First-principles data

(101)-oriented α-cristobalite SiO2 with 4.9 single surface silanol groups per square nanometer, etch step (*O)3SiH + HF(g) + H2O(g) → (*O)2SiHF + *OH + H2O(g) (HF breaking the Si-O back bond, with H2O as the proton's relay), 1.63 nm² surface cell | r2SCAN+rVV10 | ΔZPE‡ (relative to the adsorbed state) -0.05 eV | zero-point energy correction to the TS energy with respect to the isolated reactants 0.14 eV | ZPE correction to the coadsorption energy of both molecules before reaction 0.19 eV | ZPE correction to the reaction energy (separated reactants → separated products) 0.10 eV
perovskite SrTiO3 with 4 Sr replaced by Ca in a supercell of 8 formula units, one quasi-random cell, (001) film at +1% biaxial strain, space group Pm | LDA (remark: not checked against measurements; for one orientation of the dopants) | theoretical band gap 2.11 eV
an isolated pair of neutral Cl and Rb atoms, lowest electronic state found, the interaction energy over the bare nuclei's repulsion | scalar-relativistic r2SCAN (remark: not checked against measurements) | interatomic screening function at 0.5 Å separation 0.0674 | interatomic screening function at 0.6 Å separation 0.0460 | interatomic screening function at 0.7 Å separation 0.0335 | interatomic screening function at 0.8 Å separation 0.0252 | interatomic screening function at 0.9 Å separation 0.0191 | interatomic screening function at 1 Å separation 0.0142
regular Ge–Ge bond near the Ge(001)/GeO2 interface, 1.1 Å into the Ge from interface 1, total charge 0, reaction: Ge-Ge + H2 → Ge-H + H-Ge | r2SCAN+rVV10 (remark: one path at one site in one model; not checked against measurements) | transition-state energy relative to the isolated neutral site and gas-phase H2 2.73 eV | ΔEFS vs. neutral site + H2(g) 1.25 eV
gaseous CoCp(CO)(N2), name: carbonyl(cyclopentadienyl)(dinitrogen)cobalt | ωB97M-V//ωB97X-D3(BJ) (remark: spin-contaminated; the ion is at best metastable) | Co 3d weight in the excess-electron MO of the relaxed anion 87 % | Co 4s weight in the excess-electron MO of the relaxed anion 8 % | excess-electron orbital RMS radius (optimised anion) 1.1 Å
a-In-Zn-O (cation ratio In:Zn = 1:1), O atom (neighbours Zn at 2.00 Å (which has 3 O), Zn at 2.02 Å (5 O), In at 2.06 Å (5 O), In at 2.14 Å (5 O); 2.75 Å from the defect) at an O vacancy holding one H (charge +1; as H on metal; the missing O was bonded to 3 In and 1 Zn; nearest metals Zn at 1.9 Å, In at 2.2 Å, In at 2.6 Å, In at 2.7 Å and Zn at 2.7 Å) | r2SCAN ΔSCF (remark: not checked against measurements; a learned potential made the glass; without the cell's charged background, about 0.2 eV higher per unit of positive charge) | ΔEB(O 1s) with respect to the pristine-film O average 0.32 eV
reaction 5 Ni(CH2CHCH2)2(g) + 3/2 [AlCl3]2(g) → Ni5Al3(s) + 11/2 C2H4(g) + 19/2 C2H2(g) + 9 HCl(g) | optB88-vdW//rev-vdW-DF2 (remark: this method missed its lab check, putting depositions too far uphill) | ZPE-uncorrected reaction energy (electronic energies only) 25.71 eV | ΔrG at 200 °C, pi = 1 bar for every gas 11.53 eV | ΔrG at 300 °C, pi = 1 bar for every gas 8.93 eV | ΔrG at 400 °C, pi = 1 bar for every gas 6.33 eV
dissociation of gaseous Rh(CO)(PF3) into Rh(CO) and PF3 | ωB97M-V//ωB97X-D3(BJ) (remark: not checked against measurements) | bond dissociation energy at 0 K 1.33 eV
a-Al2O3 (7.2 OH/nm²), bis(ethylcyclopentadienyl)ruthenium adsorbed on a full inhibitor layer of butylphosphonic acid (bound by BuPO3H2 + OH* → PC4H10O3* + H2O; 5.4 per nm²), less one molecule per cell,, at a gas pressure of 10 Pa, in a 1.11 nm² simulation cell | transition-state theory on optB88-vdW//r2SCAN+rVV10 (remark: not checked against measurements; one patch of a glass that a learned potential made; the reference layer relaxed to a lower form; the slab has a lower form; with estimated vibrations) | log10 of the equilibrium site occupancy (fraction of sites) by the intact molecule at 250 °C, neglecting reactions -4.3
amorphous In-Ga-Zn oxide (In:Ga:Zn = 3:2:1), Ga atom (bonded to 4 O; 3.81 Å from the defect) at an O vacancy holding one H (charge +1; as H on metal; the missing O was bonded to 3 In and 1 Ga; nearest metals In at 1.9 Å, In at 2.2 Å, In at 2.6 Å, Ga at 2.7 Å and In at 3.8 Å) | r²SCAN (remark: not checked against measurements; a learned potential made the glass; without the cell's charged background, about 0.2 eV higher per unit of positive charge; with the core hole its sign may differ) | initial-state contribution to the Ga 1s binding energy shift from the average over Ga atoms in the defect-free film 0.13 eV | change in the atom's initial-state Ga 1s binding energy on introducing the defect 0.00 eV
Si0.5Ge0.5(100)-(2×1) with the dangling bond of each dimer atom saturated by one Cl, reaction Cl* + SiHCl3 → H* + SiCl4, 1.22 nm² supercell | ωB97M-V//r2SCAN+rVV10 (remark: r2SCAN+rVV10 missed its lab check on barriers; one random arrangement of the alloy) | activation barrier from the adsorbed state 1.94 eV | TS energy relative to separated reactants 1.61 eV
hydroxylated monoclinic HfO2(001) surface (7.6 bridging OH/nm²), C atom (in C9H24HfN3; bonded to 3 H and C; one of 3 alike) of the adsorbed product of the step O-H* + Hf(NEtMe)4 → O-Hf(NEtMe)3* + HNEtMe, adsorbate coverage of 0.95 per nm² | PBEsol ΔSCF on r2SCAN+rVV10 geometries (remark: not checked against measurements; the product may have lower forms) | C 1s photoelectron peak shift on the binding-energy scale, taking C bonded to 3 H and one C in vapor-phase TEMAH as zero -0.44 eV
wurtzite Al0.75Sc0.25N with Ca on 2.08% of the cation sites and Si on 2.08% of the cation sites, stress-free, one quasi-random Al34Sc12SiCaN48 cell | r2SCAN+rVV10 | static dielectric tensor component ε11 = ε22 at constant strain (3 ∥ c) 9.18 | low-frequency dielectric constant for E ∥ c, clamped cell 12.03
gas-phase dissociative electron attachment e⁻ + Ti(MeCp)Br3 → Ti(MeCp)Br2⁻ + Br | PBE0-D3(BJ)//ωB97X-D3(BJ) (remark: not checked against measurements) | thermodynamic threshold (T = 0 K) 1.38 eV
Si-doped polar orthorhombic HfO2 (Pca2₁) with Si on 6.25% of cation sites, (001) film, -3% biaxial strain, Hf30Si2O64 SQS cell, single domain, axis 1 = long axis, axis 3 ∥ P (fluorite reference) | r2SCAN+rVV10 (remark: not checked against measurements) | elastic stiffness constant C11 478 GPa | elastic stiffness constant C22 392 GPa | elastic stiffness constant C33 390 GPa | elastic stiffness constant C23 165 GPa | elastic stiffness constant C13 144 GPa | elastic stiffness constant C12 214 GPa
gaseous Ir(EtCp)(CO)⁻, anion of: carbonyl(ethylcyclopentadienyl)iridium | ωB97M-V//ωB97X-D3(BJ) | GS spin multiplicity 2
ZrO2 + 6.25 at.% Si (cation basis), orthorhombic Pbca, antipolar, epitaxial constraint: polar phase (111), biaxial strain 0%, orientation of lowest energy for this phase, 1 SQS, Zr30Si2O64 | r²SCAN (remark: not checked against measurements) | minimum pseudocubic lattice parameter 5.054 Å | intermediate-length cell edge in the pseudocubic setting 5.091 Å | longest cell edge in the pseudocubic setting 5.246 Å
one Pd atom on free-standing 1L 1H-MoS2 with a 21.8°-misoriented 5-7 tilt boundary with Mo-Mo bonds | HSE06+rVV10 on r2SCAN+rVV10 geometries (remark: the same calculation in r2SCAN+rVV10 missed its lab check) | −ΔE_ads at the most stable site, relative to the free atom 3.57 eV | transition-state energy for penetration relative to the free atom -1.61 eV | most favourable site energy, adatom on the perfect sheet taken as zero -1.41 eV | transition-state energy for passing through the sheet, relative to an adatom on the pristine sheet 0.55 eV
bare ruthenium(0001), HCOOH adsorbed, at a gas pressure of 10 Pa, in a 1.01 nm² simulation cell | transition-state theory on r2SCAN+rVV10 | log10 of the equilibrium site occupancy (fraction of sites) by the intact molecule at 250 °C, neglecting reactions -3.1
bare tungsten(110), reaction MoCp2H2 → MoH(C5H5)2* + H* (MoCp2H2 = bis(cyclopentadienyl)dihydridomolybdenum) at a full inhibitor layer of aniline (bound by aniline → C6H6N* + ½ H2; 2.0 per nm²), at a gas pressure of 10 Pa, in a 1.48 nm² simulation cell | transition-state theory on r2SCAN+rVV10 (remark: not checked against measurements; a spectator ligand has slipped on or left its metal; from a constrained structure, not a true saddle; with estimated vibrations) | base-10 logarithm of the Arrhenius A factor for reaction from the adsorbed precursor state in s⁻¹ at 250 °C 13.1 | log10 of the first-order rate constant for reaction of the adsorbed species, in s⁻¹, at 250 °C 0.9
amorphous In-Ga-Zn oxide (In:Ga:Zn = 1:3:6), O atom (bonded to 1 In, 1 Ga and 1 Zn; to 1 In and 2 Ga without the defect; 3.18 Å from the defect) at an O vacancy holding one H (charge +1; as H on metal; the missing O was bonded to 2 In, 1 Ga and 1 Zn; nearest metals In at 1.8 Å, Zn at 2.2 Å, Ga at 2.2 Å, In at 2.5 Å and Zn at 3.4 Å) | r²SCAN (remark: not checked against measurements; a learned potential made the glass; includes a lasting rearrangement of the glass; without the cell's charged background, about 0.2 eV higher per unit of positive charge; with the core hole its sign may differ) | initial-state contribution to the O 1s binding energy shift from the average over O atoms in the defect-free film 0.16 eV | change in the atom's initial-state O 1s binding energy on introducing the defect 0.18 eV
dissociation of adsorbed CH3CO into adsorbed CH3C and O on Rh(211) | rev-vdW-DF2 (remark: not checked against measurements) | reaction energy with each species adsorbed separately -0.20 eV
aqueous conversion of [Ru(C2H3O2)2(H2O)4]⁺ (octahedral, doublet, ligand bound by 2 carboxyl O) to [Ru(C2H3O2)(C2H4O2)(OH)(H2O)3]⁺ (octahedral, doublet, ligand bound by 2 carboxyl O, protonated at carboxyl O), balanced by liquid water; ligand, in any protonation state: acetate | PBE0-D3(BJ)/SMD//B3LYP-D4 with no outer waters (remark: not checked against measurements) | standard Gibbs energy difference (products − reactants) at 25 °C 0.9 kJ/mol
isolated Pt adatom on Ir(111) | RPBE (remark: the same calculation in r2SCAN+rVV10 missed its lab check on barriers) | adatom migration barrier for hopping in the most favourable direction 0.247 eV
reaction of MoOCl3 with Si2H6 to form MoO(SiH3)Cl2 and SiH3Cl in the gas phase | transition-state theory with Eckart tunneling on PBE0-D3(BJ)//ωB97X-D3(BJ) (remark: not checked against measurements) | log₁₀ of the second-order rate constant (cm³ molecule⁻¹ s⁻¹) in the infinite-pressure limit at 100 °C -26.6 | log₁₀ of the second-order rate constant (cm³ molecule⁻¹ s⁻¹) in the infinite-pressure limit at 200 °C -24.3 | log₁₀ of the second-order rate constant (cm³ molecule⁻¹ s⁻¹) in the infinite-pressure limit at 300 °C -22.7 | log₁₀ of the second-order rate constant (cm³ molecule⁻¹ s⁻¹) in the infinite-pressure limit at 400 °C -21.5
fcc Cu Σ27(115)[1-10] symmetric tilt grain boundary with a solute N atom, one impurity atom per 1.00 nm² | r²SCAN (remark: not checked against measurements) | energy change on moving the solute from an interstitial site in bulk Cu to its most stable site on either fracture surface -1.60 eV
reaction 5/6 [Al(N(CH3)2)3]2(g) + 1/2 [CoCl2]2(g) → CoAl(s) + 2/3 AlCl3(g) + 5 CH3NCH2(g) + 5/2 H2(g) | optB88-vdW//rev-vdW-DF2 (remark: this method missed its lab check, putting depositions too far uphill) | ZPE-uncorrected reaction energy (electronic energies only) 5.27 eV | ΔrG at 200 °C, pi = 1 bar for every gas -0.58 eV | ΔrG at 300 °C, pi = 1 bar for every gas -1.60 eV | ΔrG at 400 °C, pi = 1 bar for every gas -2.63 eV
gas-phase ion-pair formation e⁻ + SnEtCl2 → SnCl2⁻ + C2H5⁺ + e⁻ | B2GP-PLYP-D3(BJ)//ωB97X-D3(BJ) (remark: not checked against measurements) | thermodynamic threshold (T = 0 K) 7.33 eV
borophosphosilicate glass (Si28B6P4O75, B:P:Si = 3:2:14), one NO molecule, bottleneck ring of one model cell (5 Si, 3 B, 2 P, 10 O), center-to-nearest-atom distance 1.93 Å in the undisturbed glass, minimum contact distance 2.33 Å (N···O) | r2SCAN on r2SCAN+rVV10 geometries (remark: not checked against measurements; the glass is a bond-switching model; the search can miss sites where the gas takes an electron or reacts) | percolation barrier for permeation through the glass, measured from the free gas 0.94 eV | migration barrier from the lowest-energy site to the highest saddle point on the most favorable path through the glass 1.09 eV
second transition state in the aqueous oxidation of the Si-Si bond of Si(OH)3-SiH3 (a cluster model of silicon) by H2O2, 6 further explicit waters, etchant at 1 mol/L, multistep oxidation; at this point: Si-O forms, Si-Si breaks, O-O breaks and 2 H transfers | B3LYP-D4/C-PCM | r(Si–Si_leaving) 2.465 Å | imag. freq. (abs. value) 452 cm⁻¹
amorphous oxide with a metal composition of In:Ga:Zn = 10:1:1, In atom (bonded to 4 O; to 5 O without the defect; 2.62 Å from the defect) at an O vacancy (charge 0; the missing O was bonded to 2 In and 1 Ga; nearest metals Ga at 1.8 Å, In at 2.1 Å, In at 2.6 Å, In at 3.1 Å and In at 3.2 Å) | HSE06 on r2SCAN geometries (remark: such values missed their lab check, which had only other elements; a learned potential made the glass; it may ionize in a larger cell; the sign means little, as η is near 1) | nuclear quadrupole interaction constant C_Q(¹¹⁵In) -235 MHz
the reaction MoI2* + H* → MoI* + HI* on Si-terminated tetragonal MoSi2(112) | r2SCAN+rVV10//rev-vdW-DF2 (remark: this method puts whole depositions too far uphill) | reaction energy with each species adsorbed separately 2.20 eV